Simulation summary

Task: estimate the r2SCAN result for smithsonite (ZnCO₃) (R3̄c) ((112̄0)-plane biaxial strain: -1%).
Answer: strain energy 1.345 meV per atom and average in-plane stress (tensile positive) -2.342 GPa

Task: estimate the PET-MAD-S 1.6 (machine-learned potential) result for cubic Na3Sb (Fm-3m) (+2.25% biaxial strain in the (001) plane).
Answer: strain energy 1.029 meV per atom and average in-plane stress (tensile positive) 0.298 GPa

Task: estimate the SevenNet-0 (machine-learned potential) result for AuCuAl₂Se₄ (I4̄) (under +3.38% shear between [100] and [001]).
Answer: strain energy 1.837 meV per atom and shear stress 0.744 GPa

Task: estimate the PET-OMAD-S (machine-learned potential) result for wurtzite BeO (P63mc) (-0.75% uniaxial strain along [0001]).
Answer: strain energy 0.550 meV per atom and uniaxial stress (tension positive) -3.422 GPa

Task: estimate the MACE-MPA-0 (machine-learned potential) result for chalcopyrite CuGaTe₂ (uniaxially strained by +1.5% along [001]).
Answer: strain energy 0.794 meV per atom and uniaxial stress (tension positive) 0.598 GPa

Q: What does BLYP give for HfSeH₂ (R3m) ((0001)-plane biaxial strain: -0.75%)?
A: The strain energy is 1.298 meV per atom and the average in-plane stress (tensile positive) is -2.039 GPa.

Q: What does PET-OMat-S+D3(BJ) (machine-learned potential) give for BaSr₂ZnSi₂O₈ (P3̄m1) ((112̄0)-plane biaxial strain: -2.25%)?
A: The strain energy is 9.653 meV per atom and the average in-plane stress (tensile positive) is -5.387 GPa.

Q: What does SevenNet-0+D3(BJ) (machine-learned potential) give for BiSb₃STe₅ (Pm) (uniaxially strained by +2.4% along [001])?
A: The strain energy is 1.516 meV per atom and the uniaxial stress (tension positive) is 0.620 GPa.

Task: estimate the PET-OMat-S (machine-learned potential) result for Al3PAsSb (P3m1) (+1.6% biaxial strain in the (11-20) plane).
Answer: strain energy 5.127 meV per atom and average in-plane stress (tensile positive) 2.045 GPa

Task: estimate the MS-B86bl result for BaAg₂SiSe₄ (I4̄2m) ((001)-plane biaxial strain: +1%).
Answer: strain energy 1.075 meV per atom and average in-plane stress (tensile positive) 0.652 GPa

Task: estimate the LDA result for wurtz-kesterite Ag₂ZnSiS₄ ((010)-plane biaxial strain: -1.5%).
Answer: strain energy 3.114 meV per atom and average in-plane stress (tensile positive) -1.691 GPa

Q: What does PET-OMat-S (machine-learned potential) give for ε1-Cu₃Ge (Pmmn) ((001)-plane biaxial strain: -0.75%)?
A: The strain energy is 0.761 meV per atom and the average in-plane stress (tensile positive) is -1.294 GPa.

Q: What does MEAM (force field) give for D022 VPd₃ (I4/mmm) (under +3% shear between [100] and [001])?
A: The strain energy is 4.086 meV per atom and the shear stress is 3.015 GPa.

Q: What does PET-OMAD-S (machine-learned potential) give for MgGeN2 (R-3m) (-1% uniaxial strain along [11-20])?
A: The strain energy is 1.233 meV per atom and the uniaxial stress (tension positive) is -4.273 GPa.

Q: What does PET-OMAD-S (machine-learned potential) give for MgHfN₂ (R3̄m) (uniaxially strained by -1% along [0001])?
A: The strain energy is 1.218 meV per atom and the uniaxial stress (tension positive) is -3.520 GPa.

Task: estimate the PBEsol result for half-Heusler TiPtGe (F-43m) (+0.8% biaxial strain in the (001) plane).
Answer: strain energy 1.154 meV per atom and average in-plane stress (tensile positive) 1.516 GPa

Task: estimate the r2SCAN result for BaTa₂As₂O₁₁ (R3̄m) ((112̄0)-plane biaxial strain: -1.2%).
Answer: strain energy 2.134 meV per atom and average in-plane stress (tensile positive) -1.857 GPa

Q: What does PBEsol give for GaSb ((111) in-plane biaxial strain of +2.4%, no out-of-plane cell relaxation)?
A: The strain energy is 12.16 meV per atom and the average in-plane stress (tensile positive) is 2.727 GPa.

Q: What does PET-OMat-S (machine-learned potential) give for Pd₂In₃ (P3̄m1) (uniaxially strained by -2% along [112̄0])?
A: The strain energy is 1.970 meV per atom and the uniaxial stress (tension positive) is -1.476 GPa.

Task: estimate the SevenNet-0 (machine-learned potential) result for Ba₂SrO₃ (Immm) (uniaxially strained by +1.5% along [010]).
Answer: strain energy 1.161 meV per atom and uniaxial stress (tension positive) 1.180 GPa

Q: What does Stillinger-Weber (force field) give for zinc-blende CdSe (F4̄3m) ((110)-plane biaxial strain: -1.2%)?
A: The strain energy is 2.749 meV per atom and the average in-plane stress (tensile positive) is -1.339 GPa.

Task: estimate the r2SCAN result for ordered Mg₀.₅Hg₀.₅Se (P4̄m2) ((001) in-plane biaxial strain of +3.6%, no out-of-plane cell relaxation).
Answer: strain energy 22.31 meV per atom and average in-plane stress (tensile positive) 3.336 GPa

Q: What does HSE06 give for Sc3As2S (Immm) (-3% biaxial strain in the (100) plane)?
A: The strain energy is 23.51 meV per atom and the average in-plane stress (tensile positive) is -6.824 GPa.

Task: estimate the rev-vdW-DF2 result for TeSeO₆ (R3̄) (uniaxially strained by +2.4% along [0001]).
Answer: strain energy 3.547 meV per atom and uniaxial stress (tension positive) 4.496 GPa